Computed values

Calculations on Ta<sub>4</sub>Ga<sub>3</sub>Al (#25) (+1% [001] uniaxial strain) with DFT-PBEsol yield a V/N of 16.1 Å³/atom.

With DFT-r2SCAN, we obtain for Nb<sub>4</sub>GaC<sub>2</sub>As (#187) (external pressure of 3 GPa) a V/N of 14.2 Å³/atom.

With DFT-PBEsol, we obtain for Ga<sub>4</sub>AlAs<sub>3</sub>Sb<sub>2</sub> (#44) ((100)-plane biaxial strain: +1.5%) a V/N of 25.5 Å³/atom.

Calculations on GeSnO4 (C2) with DFT-PBEsol yield a V/N of 19.1 Å³/atom.